Computed values

SrMg3PbN4 (No. 8) / GGA-PBEsol (remark: doubtful) / hole effective mass (harmonic mean over directions) 1.092 m_e
SrAg2S2 (No. 15) / r2SCAN+SOC (remark: doubtful) / hole effective mass (harmonic mean over directions) 0.777 m_e
Kr (No. 229) / LDA (VWN) (remark: doubtful) / hole effective mass (harmonic mean over directions) 2.719 m_e
C6H2B2Cl2Se4 (No. 2) / HSE06+D3(BJ) (remark: doubtful) / hole effective mass (harmonic mean over directions) 3.283 m_e
Sn2SeTe (No. 31), under uniaxial strain of +0.8% in the [100] direction / LDA / hole effective mass (harmonic mean over directions) 0.209 m_e
BaSc2Te4O12 (P-1) / r²SCAN (remark: doubtful) / hole effective mass (harmonic mean over directions) 1.641 m_e
chalcopyrite MgSiP2, under uniaxial strain of +1% in the [100] direction / PBEsol+D3 / hole effective mass (harmonic mean over directions) 0.339 m_e
Ba3SrGe2O6 (No. 164), biaxially strained by -2% in the (10-10) plane / rMS-RPBEl / hole effective mass (harmonic mean over directions) 1.143 m_e
Pb2CdO3 (No. 139) / LDA / hole effective mass (harmonic mean over directions) 0.433 m_e
LaGeO2Br (No. 107) / revTPSS / hole effective mass (harmonic mean over directions) 1.117 m_e
CdAl2O4 (No. 11), biaxially strained by +1% in the (001) plane / GGA-PBEsol / hole effective mass (harmonic mean over directions) 2.011 m_e / E(ε) − E(0) 0.464 meV atom⁻¹ / average in-plane stress (tensile positive) 1.591 GPa
CdZn5SSe5 (No. 156), under uniaxial strain of -0.8% in the [11-20] direction / GGA-PBEsol / hole effective mass (harmonic mean over directions) 0.278 m_e / E(ε) − E(0) 0.380 meV atom⁻¹ / uniaxial normal stress (compression negative) -0.579 GPa
Al5B2P5As2 (No. 44) / GGA-PBEsol / hole effective mass (harmonic mean over directions) 0.362 m_e
Hf2SnSSe5 (P3m1), +2% biaxial strain in the (0001) plane / LDA / hole effective mass (harmonic mean over directions) 0.265 m_e
CO2 (Cmce) / r²SCAN / hole effective mass (harmonic mean over directions) 2.698 m_e
Ne (No. 225) / LDA (remark: doubtful) / hole effective mass (harmonic mean over directions) 5.310 m_e
Li2BaSiO4 (No. 121), biaxially strained by +1% in the (100) plane / TASK (remark: doubtful) / hole effective mass (harmonic mean over directions) 1.287 m_e
ZnWO4 (P2/c), at 10 GPa / r²SCAN (remark: doubtful) / hole effective mass (harmonic mean over directions) 1.689 m_e
Pb2Ge3O8 (No. 12) / GGA-PBEsol (remark: doubtful) / hole effective mass (harmonic mean over directions) 0.756 m_e
C6H5BrN2 (No. 2), at 4 gigapascals / r2SCAN+D3(BJ) (remark: doubtful) / hole effective mass (harmonic mean over directions) 5.751 m_e
Lu2S3 (R-3m), +2% biaxial strain in the (0001) plane, other dimensions held / r2SCAN+rVV10 / hole effective mass (harmonic mean over directions) 0.880 m_e
Zn3Cd5Se4Te4 (No. 8) / r²SCAN / hole effective mass (harmonic mean over directions) 0.250 m_e / median optical transition energy 4.867 eV
LiTaRhTl (No. 216) / BLYP / hole effective mass (harmonic mean over directions) 0.418 m_e / Hill-averaged shear modulus G_H 40.27 GPa / isotropic Young's modulus in the Voigt–Reuss–Hill (VRH) scheme 108.9 GPa / C11 155.2 GPa / C12 106.7 GPa
BaSrLaTaO6 (Cm) / HSE (remark: doubtful) / hole effective mass (harmonic mean over directions) 2.980 m_e